r2SCAN+rVV10 with HSE06 band edges gives the SiO2(001) [P4_12_12]/ZrO2(100) [Pca2_1] interface a VBO (film − the substrate) of -0.96 eV and a CBO (film − the substrate) of 1.10 eV.